When a free-standing 2D crystal of GaAsP$_2$ (+0.75% uniaxial strain along the shortest lattice vector) is calculated with r2SCAN (remark: doubtful), the electron affinity is 5.38 eV.

We ran HSE06 on a free-standing 2D crystal of GeSb$_2$STe$_3$ (remark: doubtful) and found that its electron affinity is 4.12 eV.

When a free-standing 2D crystal of ScSbSeTe$_2$ is calculated with revPBE (remark: doubtful), the electron affinity is 3.35 eV.

When a free-standing 2D crystal of Sn$_2$SO (isotropic in-plane strain of +2%) is calculated with PBEsol (remark: doubtful), the electron affinity is 3.62 eV.

We ran LDA on a sheet of Bi3SbTe6 (+1.6% biaxial strain in its plane) and found that its electron affinity is 4.99 eV.

We ran AM05 on a free-standing 2D crystal of GaSbS$_3$ and found that its electron affinity is 4.61 eV.

When a sheet of InGaSSe (+1.5% biaxial strain in its plane) is calculated with HSE06@PBE, the electron affinity is 4.33 eV.

When a free-standing 2D crystal of bismuth telluride (Bi$_2$Te$_3$) is calculated with LDA, the electron affinity is 4.69 eV.

When a free-standing 2D crystal of ZrAsBr (uniaxial strain of -1.2% in the sheet plane, transverse to the shortest primitive vector) is calculated with LDA (remark: doubtful), the electron affinity is 3.77 eV.

When a sheet of SnSe2 (on the lattice of PtSe2) is calculated with PBE, the electron affinity is 5.11 eV.

We ran RPBE on a sheet of Mo2S2SeTe (remark: doubtful) and found that its electron affinity is 3.40 eV.

We ran HSE06 on a free-standing 2D crystal of germanium telluride (GeTe) and found that its electron affinity is 3.25 eV.

When a free-standing 2D crystal of In$_6$TeS$_5$ (+1.5% uniaxial strain along the shortest lattice vector) is calculated with PBE (remark: doubtful), the electron affinity is 4.44 eV.

When a free-standing 2D crystal of In$_2$Ga$_4$Se$_3$S$_3$ is calculated with r2SCAN+D3(BJ) (remark: doubtful), the electron affinity is 3.82 eV.

When a sheet of BiSbTe3 (+0.75% uniaxial strain in its plane, at right angles to a shortest lattice vector) is calculated with HSE06@PBE, the electron affinity is 4.11 eV.

We ran PBEsol on a free-standing 2D crystal of Cr$_2$F$_3$Cl$_3$ (uniaxial strain of +0.8% in the sheet plane, transverse to the shortest primitive vector) (remark: doubtful) and found that its electron affinity is 4.76 eV.

We ran HSE03 on a free-standing 2D crystal of SnGeSb$_4$Se$_8$ and found that its electron affinity is 4.74 eV.

When a free-standing 2D crystal of GeSc$_2$SeTe$_3$ (isotropic in-plane strain of +1%) is calculated with rev-vdW-DF2 (remark: doubtful), the electron affinity is 4.87 eV.

When a free-standing 2D crystal of TiSn$_3$S$_8$ is calculated with WC, the electron affinity is 6.11 eV.

We ran PBE on a free-standing 2D crystal of HfZrS$_4$ and found that its electron affinity is 5.24 eV.

We ran PBEsol on a sheet of CdNi2Br6 (+1% uniaxial strain in its plane, at right angles to a shortest lattice vector) and found that its electron affinity is 5.22 eV.

We ran PW91 on a sheet of HfSSe (remark: doubtful) and found that its electron affinity is 5.11 eV.

When a free-standing 2D crystal of chromium(III) chloride (CrCl$_3$) is calculated with r2SCAN, the electron affinity is 4.93 eV.

When a free-standing 2D crystal of SnPbSSe is calculated with PBE (remark: doubtful: the k-points may have missed a band edge, or a crossing of bands), the electron affinity is 2.89 eV.

We ran r2SCAN on a free-standing 2D crystal of SnGeO$_2$ and found that its electron affinity is 2.44 eV.

When a free-standing 2D crystal of germanium selenide (GeSe) is calculated with revTPSS, the electron affinity is 3.29 eV.

We ran HSE06 on a free-standing 2D crystal of ZrTiSnSe$_6$ (isotropic in-plane strain of +2.4%) and found that its electron affinity is 5.32 eV.

When a free-standing 2D crystal of Si$_3$C$_5$ (isotropic in-plane strain of -0.8%) is calculated with r2SCAN (remark: doubtful), the electron affinity is 4.16 eV.

When a free-standing 2D crystal of SnSSe (cell parameters taken from PtSSe) is calculated with PBEsol, the electron affinity is 5.05 eV.

We ran PBE on a free-standing 2D crystal of SnZrF$_6$ (isotropic in-plane strain of -0.5%) and found that its electron affinity is 2.03 eV.

We ran r2SCAN on a sheet of WSe2 (+2% biaxial strain in its plane) and found that its electron affinity is 4.02 eV.

When a free-standing 2D crystal of GeSb$_2$SeTe$_3$ (+1% uniaxial strain along the shortest lattice vector) is calculated with PBEsol (remark: doubtful), the electron affinity is 5.31 eV.